Computed values

crystal	symmetry	system	method	remark	result
Al3GaIn2P6	P-4m2, No. 115	(110) biaxial strain, ε = -3%	PET-OMat-S (machine-learned potential)	-	E_strain 14.80 meV atom⁻¹; direction-averaged in-plane stress σip (positive for tension) -3.645 GPa
NbO4Y	P-4m2, No. 115	-	GGA-PBEsol	doubtful	effective mass of electrons 0.60 m0